Computed values

We ran PBEsol on monoclinic La4 Pt1 [P2/m] and found that its mean distance from the La site to its first shell of neighbours is 2.879 Å.